We ran PBEsol on Hf2C (Fd-3m, #227) (remark: without LO-TO splitting) and found that its ω_max(Γ) is 679 cm-1. We ran r2SCAN on Ag2CdGeTe4 (I-42m) (remark: without LO-TO splitting) and found that its ω_max(Γ) is 220 cm-1. When β-dialuminium titanium pentaoxide is calculated with r2SCAN, the εs is 14.3. When Ga2AlBN4 (P-42m, #111) (-0.75% (001) biaxial strain) is calculated with PBEsol, the minimum optical phonon frequency ω_min at the Γ point (imaginary modes negative) is 201.4 cm-1, the mean κ_lat (T = 300 K) is 89.11 W/m·K, the lattice contribution to the thermal conductivity normal to the c axis at 300 K is 96.29 W/m·K, the c-axis κ_lat at 300 K is 74.75 W/m·K and the average lattice thermal conductivity of the isotopically pure crystal at 300 K is 97.42 W/m·K. When RuRh2Pt (I4/mmm, #139) is calculated with HSE06 (remark: doubtful: it includes the strain energy of another functional's geometry), the heat of formation is 0.01 eV atom⁻¹. When BaCaGa (P4/nmm, #129) is calculated with HSE06, the near-Fermi-level density of states (DOS, window half-width ≈ 0.2 eV) is 0.529 states/eV per atom, the GH is 11.01 GPa, the VRH Young's modulus is 27.88 GPa, the C11 is 37.73 GPa, the C12 is 12.21 GPa and the C13 is 12.27 GPa. When SrSnV2O8 (P-3m1) (-3% biaxial strain in the (11-20) plane) is calculated with DD-RSH-CAM, the calculated min. direct gap is 6.963 eV. When InGeS3 (C2/m, #12) (-1% (001) biaxial strain) is calculated with LDA, the V/N is 21.3 Å³/atom. We ran r²SCAN+SOC on Rh2CuAl (P4/mmm, #123) and found that its V/N is 12.9 Å³/atom. We ran rMGGAC on NbNi2 (Cmcm, #63) (-0.8% (001) biaxial strain) (remark: doubtful: the run may have ended in a false, metastable or unconverged electronic or spin state) and found that its near-Fermi-level density of states (DOS, window half-width ≈ 0.2 eV) is 0.571 states/eV per atom. When Li2CdI4 (C2/m) is calculated with G0W0+BSE, the ground-state direct-exciton binding energy is 0.700 eV and the 589 nm refractive index with excitonic contributions included is 2.131. We ran PBEsol on Ca3Pt4Zn (I4/mmm, #139) and found that its minimum optical phonon frequency ω_min at the Γ point (imaginary modes negative) is 58.42 cm-1. We ran LDA on Hf5ZrO6 (P-6, #174) and found that its near-Fermi-level density of states (DOS, window half-width ≈ 0.4 eV) is 0.073 states/eV per atom. Experiment gives ZrSiSe (P4/nmm) a = 3.623 Å (tetragonal) and a density of 5.98 g/cm³ (tetragonal, X-ray density). We ran r2SCAN on ZrSiSe (P4/nmm) and found that its unit cell dimension a is 3.577 Å, its c is 8.947 Å, its mass density is 5.751 g/cm^3, its average nearest-neighbor distance is 2.681 Å and its average bond length from Se to its 5 closest atoms is 2.906 Å. Experiment gives unstrained Nb2O5 (U3O8 type) a band gap of 3.3 eV. We ran HSE06 on R-Nb2O5 (C2/m) (+1% uniaxial strain along [010]) and found that its calculated band gap is 3.68 eV. When Hf4CN2 (I-4m2, #119) is calculated with PET-MAD-S 1.6 (machine-learned potential), the heat of formation is -1.48 eV atom⁻¹. We ran MACE-MPA-0 (machine-learned potential) on TaCuAl (Imma, #74) (remark: without LO-TO splitting) and found that its ω_max(Γ) is 438 cm-1. We ran PBEsol on BaCa4Cd (P4/mmm, #123) (-1.5% (001) biaxial strain) and found that its calculated band gap is 0.00 eV. We ran HSE06 on LaAl2GaN4 (Pmm2, #25) and found that its calculated min. direct gap is 2.678 eV. When methane (C2/c, #15) (at p = 4 GPa) is calculated with r²SCAN+D3(BJ), the V/N is 6.3 Å³/atom. We ran PBEsol on Lu3Se2SF3 (R32) and found that its calculated band gap is 1.61 eV. We ran rSCAN on AlB3Sb2As2 (Cm, #8) (remark: doubtful: it includes the strain energy of another functional's geometry) and found that its ΔH_mix relative to AlB3As4 (Cm) and AlB3Sb4 (Cm) is 93.91 meV atom⁻¹. When CaY2TiO6 (R3, #146) is calculated with HSE06, the calculated band gap is 5.34 eV. We ran HSE06 on Cd3S2Se (Cmc21, #36) and found that its calculated band gap is 1.98 eV. We ran MACE-MPA-0 (machine-learned potential) on Mg2Y3Sc (P4/mmm, #123) and found that its heat of formation is -0.05 eV atom⁻¹. We ran HSE06 on SrMgAu2Al2 (P-3m1, #164) and found that its V/N is 21.8 Å³/atom. We ran PBEsol on Sn2Si3C4Ge (R3m, #160) (at p = 1.5 GPa) (remark: without LO-TO splitting) and found that its ω_max(Γ) is 810 cm-1. When Ru2C (Pnnm) (on the lattice of Co2C) is calculated with r²SCAN+rVV10, the near-Fermi-level density of states (DOS, window half-width ≈ 0.2 eV) is 0.777 states/eV per atom. When KTlAgTaSe4 (I222, #23) is calculated with TM, the reciprocal of the direction-averaged inverse hole effective mass is 0.861 m₀. When potassium tellurate(VI) (I-42m, #121) is calculated with HSE12s, the calculated min. direct gap is 5.295 eV. When Cd3ZnS3Se (Pm, #6) is calculated with Stillinger-Weber (force field), the V/N is 24.2 Å³/atom. When distrontium stannate (Cmce, #64) (-3% (100) biaxial strain, out-of-plane dimension fixed) is calculated with PBEsol, the strain energy per atom is 27.21 meV atom⁻¹ and the avg. in-plane stress (+ = tension) is -10.62 GPa.